First-principles data

* Ga$_{2}$MgSe$_{3}$Te (P1): r²SCAN and r²SCAN+rVV10 static permittivity 9.2
* NdSBr (P21/c): r²SCAN+rVV10 (remark: 4f levels left out) calculated least direct gap 2.98 eV